{"formula": "Zr2TiV6Mn3", "sg": "Immm, #71", "case": "-0.5% axial strain in the [001] direction", "xc": "HSEsol", "calculated energy gap [eV]": 0.00}
{"formula": "NiFe8Pt3", "sg": "P2/m, #10", "xc": "PBEsol", "calculated energy gap [eV]": 0.00}
{"formula": "Sc4In3N7", "sg": "I4/mmm, #139", "case": "ordered I4/mmm structure with 38% unlike-atom pairs", "xc": "PBEsol", "calculated energy gap [eV]": 0.38}
{"formula": "ordered SnSe0.75Te0.25", "case": "sheet, biaxial in-plane strain ε = +1.5%", "xc": "HSE06", "calculated energy gap [eV]": 1.59}
{"formula": "ordered CdSi0.25Ge0.75N2", "sg": "P-4, #81", "xc": "HSE06", "calculated energy gap [eV]": 2.36}
{"formula": "Ca3Ga3Si2SbO14", "sg": "P321, #150", "case": "ε_biax = +3% in the (0001) plane", "xc": "DD-RSH-CAM", "calculated energy gap [eV]": 7.07}
{"formula": "Hf2SiNi4Ge4", "sg": "Immm, #71", "xc": "SOGGA11", "calculated energy gap [eV]": 0.00}
{"formula": "Ge2S3H2", "sg": "R-3, #148", "case": "ε_biax = -0.75% in the (0001) plane", "xc": "MN12-SX", "calculated energy gap [eV]": 3.18}
{"formula": "SiClF3", "sg": "Cmc21", "case": "at 4 GPa", "xc": "PBE0", "calculated energy gap [eV]": 8.94}
{"formula": "Sr2ScNbO6", "sg": "I4/m", "xc": "GW (G0W0@r2SCAN)", "calculated energy gap [eV]": 4.79}
{"formula": "AuRhSe2", "sg": "P63/mmc, #194", "case": "shear strain of +6.75% between the [0001] and [11-20] directions", "xc": "HSE06", "calculated energy gap [eV]": 0.88}
{"formula": "dolomite-type Cd0.5Mg0.5CO3", "sg": "R-3, #148", "xc": "r2SCAN+rVV10", "calculated energy gap [eV]": 4.38}
{"formula": "Hf3AuCu2Zn3", "sg": "P-62m, #189", "xc": "PBEsol", "calculated energy gap [eV]": 0.00}
{"formula": "carbon dioxide", "sg": "P42/mnm, #136", "case": "initial structure: P41212", "xc": "RS-DDH", "calculated energy gap [eV]": 11.57}
{"formula": "Co5Ni3", "sg": "Cmmm", "case": "+2.25% uniaxial strain along [100]", "xc": "PBEsol", "calculated energy gap [eV]": 0.00}
{"formula": "MnCo2Tl3", "sg": "P4/mmm, #123", "xc": "HSEsol", "calculated energy gap [eV]": 0.00}